Within HSEsol, KV4O10 [Cmcm] is found to have a net magnetic moment μ of 0.01 Bohr magnetons per atom.